Task: estimate the SOGGA result for LuAgSn(10$\bar{1}$0) (P6$_3$mc) (slab thickness = 8.0 Å).
Answer: workfunction 4.4 eV

Task: estimate the r2SCAN result for the (110) surface of Ti2CO (I41/amd) (6.0 Å film).
Answer: workfunction 3.2 eV

Q: What does PET-OMat-S (machine-learned potential) give for Rh$_3$Pt$_{12}$Cu (P4/mmm)?
A: The incompressibility is 230 GPa.

Q: What does rev-vdW-DF2 give for a $\mathrm{Li_{Hg}}$ center in Cd$_2$HgSe$_3$ (Imm2) (1 out of 5) (remark: doubtful: it includes the strain energy of another functional's geometry)?
A: The energy of substitution is -1.1 eV.